Computed values

Q: What does HSE06 hybrid DFT give for the (Si_Hf + Si_Hf) complex in polar orthorhombic hafnia (#29) (charge state +1, total spin 1/2, approximate point group C1) (remark: a lower, rearranged state exists; the electron may be partly the host's own)?
A: The combined contribution of all hafnium atoms to the net spin magnetisation is -0.01 electrons, the combined contribution of all oxygen atoms to the net spin magnetisation is 1.03 electrons and the combined contribution of all silicon atoms to the net spin magnetisation is -0.02 electrons.